Task: estimate the r²SCAN+rVV10 result for a surface Al atom (bonded to 6 Ni and 3 Al, and to Cl of the adsorbate; 0.2 Å above the adsorbate-free surface's top heavy atom; one of 4 alike) beside reacted SnCl4 (split into Cl3Sn (on Al and Ni) and Cl (on Al and Ni)) on NiAl(110) (clean surface) (adsorbed at an areal density of 1.08/nm²) (remark: other products may be lower).
Answer: minimum Al–Ni bond length 2.48 Å, distance from Al to its farthest bonded Ni neighbor 2.67 Å, shortest Al–Al bond length 2.86 Å, longest Al–Al bond length 3.01 Å and Al(surface)-Cl(adsorbate) bond distance 2.27 Å